r2SCAN+D3(BJ) gives Au2ClF3 (#5) a cell volume per atom of 17.1 Å³ per atom. DFT-PBEsol gives Ag_Pt (site 3 of 3) in Pt3VTiSi5 (#156) (1 of 9 replaced) an average DOS within approximately ±0.4 eV of the Fermi level of 0.632 states/eV per atom, a spin polarization near E_F of 2.99 % and a largest local spin magnetic moment μ_spin of 0.145 Bohr magnetons.